First-principles data

## BeZn2CdSe4 [P-42m]
DFT (LDA) results
directional harmonic mean hole mass ⟨1/mh*⟩⁻¹: 0.244 m_e

## tetragonal Ba₂CaGaO [P4/mmm, no. 123]
AM05 results
volume: 28.1 Å^3/atom

## rhombohedral ScNiF₆ [R-3, no. 148], P = 1.5 GPa
DFT-PBEsol results
electronic DOS in a window of about ±0.2 eV centered on the Fermi energy: 0.562 states/eV per atom
spin polarization near the Fermi level: 100 %
maximum spin magnetic moment on a single atom: 0.799 μB

## tetragonal Li₆S₂Se [I4/mmm, no. 139]
PET-OMat-S (machine-learned potential) results
c44: 29.43 GPa
Poisson's ratio from the Hill-averaged bulk and shear moduli: 0.192
longitudinal acoustic velocity (polycrystalline average): 6.062 km s⁻¹
polycrystalline transverse sound velocity: 3.742 km s⁻¹
Debye temperature derived from elastic moduli: 485.1 K